Formula	Symmetry	Functional	Computed band gap [eV]
BeSiAs₂	No. 115	an optimally tuned hybrid with spin-orbit coupling	1.36